Simulation summary

Calculations on ordered Mo₀.₂₅W₀.₇₅S₁.₅Se₀.₅ [Cm] (ε_[001] = -0.8%, uniaxial) with rev-vdW-DF2 yield a hole eff. mass (directional harmonic avg.) of 0.710 mₑ. With PBEsol+D3(BJ), we obtain for ordered Zn₀.₅Hg₀.₅Cl₂ [P-4m2] a calculated Eg^dir of 2.214 eV. Calculations on FeSeO₄ [Cmcm] with HSE (remark: not the ground state) yield a largest on-site spin moment of 1.873 Bohr magnetons. Calculations on Cs2PbSnF6 [P4/mmm] with mBJ yield a hole eff. mass (directional harmonic avg.) of 0.372 mₑ.